Calculated properties

| Compound | Case | Functional | Remark | Projection of the CBM state onto N [%] | Exchange splitting of the conduction band minimum (minority minus majority spin) [eV] |
|---|---|---|---|---|---|
| Si3Ge (P-4m2) with N on 1.56% of the Ge sites (1.9×10²⁰ cm⁻³) | ordered alloy, periodic array of neutral dopants, at the undoped r2SCAN lattice, site symmetry m, no spin-orbit coupling | LAK on r2SCAN geometries | not checked against measurements; another form is close in energy, and other methods may prefer it | 2.1 | -0.078 |